Simulation summary

OsMgO4, (010) film, ~13 Å slab cut parallel to {110} of the tetragonal parent structure, with S occupying the outermost O sites by DFT-PBEsol (remark: doubtful: the result may have an error that comes from the set-up or the analysis) => maximum atom-resolved spin moment 0.632 μB
trigonal ReAcMgO6(11-20) surface (space group P312, No. 149), 10.5 Å thick film by DFT-PBEsol => electron affinity 5.40 eV